r2SCAN gives a single additional Cd atom in MoSi<sub>2</sub> (I4/mmm, No. 139) (having taken the site of one Si, which it pushed off) a Cd magnetic moment of 0 Bohr magnetons, a defect relaxation volume of 27.1 Å^3, a minimum Cd-Si distance of 2.52 angstrom and a minimum Cd-Mo distance of 2.69 angstrom.